Q: What does DFT (r2SCAN) give for Bi1 Br3 Cl3 Hg1 Na1 in P1 (remark: without LO-TO splitting)?
A: The maximum zone-center phonon frequency (no LO-TO splitting) is 247 cm⁻¹.